At the PET-OMAD-S (machine-learned potential) level, TiIr3 in R-3m shows a bulk elastic modulus of 295 GPa.

At the PBEsol level, Nb2TiMo2 in I4/mmm shows a bulk elastic modulus of 196 GPa.

At the PBEsol level, Sr₂CaO₂ClBr in I4mm, No. 107 shows a bulk elastic modulus of 57 GPa.

According to PET-OMAD-S (machine-learned potential), Cd₂SnSiAs₄ in I4̄, No. 82 has a bulk elastic modulus of 58 GPa.